Simulation summary

At the HSEsol level, a (112̄0) slab of BiTlSeTe (R3m) (8.7 Å thick layer) shows an electron affinity (EA) of 3.67 eV.
According to r²SCAN+rVV10, neutral W on the Te site (W_Te) (next to 3 W) in WNbTe₄ (P6̄m2) (cell size N_atoms = 24) has a N(E) within ~0.4 eV of EF of 0.548 states/eV per atom.
According to r2SCAN meta-GGA, a neutral vacancy on the S sublattice (V_S) (site 1 of 4) in NbSSe (P3m1) (36-atom supercell, elemental reference states) (remark: doubtful: it includes the strain energy of another functional's geometry) has an E_f of 2.58 eV.
At the DFT (PBEsol) level, the (110) surface of MgZnO2 (P4/mmm) (10.6 Å film) shows a surface energy σ of 0.86 J/m2.
According to PBE+D3(BJ), a freestanding sheet of Sn₂HfSe₆ (C2/m) (1L) has an average nearest-neighbor distance of 2.702 angstrom, a thickness between the outermost atoms of 3.215 angstrom, an a of 3.791 angstrom and a cell parameter along the b axis of 19.84 angstrom.
According to HSE06 hybrid DFT, a neutral vacancy on the Sn sublattice (V_Sn) (6-fold site) in gamma-Sn₃N₄ (cell size N_atoms = 28) has a calculated HOMO-LUMO energy gap ΔEHL of 0.000 eV, a total spin magnetic moment of the cell of 4 μ_B and a maximum site-projected spin moment of 0.566 μ_B.
According to DFT (PBE), a (110) slab of Al₂CuIr (Cmme) (10.8 Å thick layer) has an average nearest-neighbor distance of 2.529 angstrom, a distance between the top and bottom atomic planes of the slab of 9.014 angstrom and a minimum distance between any two atoms of 2.465 angstrom.
At the DFT (PBEsol) level, RuPt4 (Immm) shows an a of 2.749 angstrom, a cell parameter along the b axis of 3.871 angstrom, a unit-cell parameter c of 13.77 angstrom, a density of 19.97 g/cm³, an average nearest-neighbor distance of 2.700 angstrom and a minimum distance between any two atoms of 2.666 angstrom.
At the DFT (PBE) level, a freestanding sheet of Sn₄Te₃S₃Se₂ (remark: doubtful: it includes the strain energy of another functional's geometry) shows an enthalpy of formation of -0.16 eV per atom.
At the r²SCAN+D3(BJ) level, trigonal Se (P3₂21) shows an a of 4.325 angstrom and a unit-cell parameter c of 5.021 angstrom. Experimentally, it has a = 4.364 Å (300 K).
At the DFT (PBEsol) level, a neutral vacancy on the N sublattice (V_N) (site 2 of 2) in beta-Si₃N₄ (cell size N_atoms = 28) shows a total spin magnetic moment of the cell of 0.999 μ_B and a maximum site-projected spin moment of 0.101 μ_B.
At the vdW-DF-cx level, NbTaN₂ (P321) (remark: doubtful: it includes the strain energy of another functional's geometry) shows an enthalpy of formation of -1.39 eV per atom.